First-principles data

- tetragonal La₂Rh₂Sb (No. 127): r²SCAN Sb-site V_zz -15.6 ×10²¹ V/m², electric field gradient asymmetry η at the antimony nucleus 0.00, magnitude of the Sb quadrupole coupling constant 205 MHz, highest nuclear quadrupole resonance frequency of antimony 61.5 MHz
- tetragonal Ti₂VFe (No. 123): r²SCAN Ti-site V_zz 0.40 ×10²¹ V/m², electric field gradient asymmetry η at the titanium nucleus 0.00, magnitude of the Ti quadrupole coupling constant 2.38 MHz, highest nuclear quadrupole resonance frequency of titanium 0.510 MHz, V-site V_zz 3.93 ×10²¹ V/m², electric field gradient asymmetry η at the vanadium nucleus 0.00
- orthorhombic CsCu₂Br₂Cl (No. 63): r2SCAN+rVV10 Cs-site V_zz 4.34 ×10²¹ V/m², electric field gradient asymmetry η at the cesium nucleus 0.01, magnitude of the Cs quadrupole coupling constant 0.360 MHz, highest nuclear quadrupole resonance frequency of cesium 0.077 MHz, Cu-site V_zz -2.00 ×10²¹ V/m², electric field gradient asymmetry η at the copper nucleus 0.47
- rhombohedral YMgPd₄In₂ (No. 166): r²SCAN Y-site V_zz -0.53 ×10²¹ V/m², electric field gradient asymmetry η at the yttrium nucleus 0.00, Mg-site V_zz -0.46 ×10²¹ V/m², electric field gradient asymmetry η at the magnesium nucleus 0.00, magnitude of the Mg quadrupole coupling constant 2.22 MHz, highest nuclear quadrupole resonance frequency of magnesium 0.666 MHz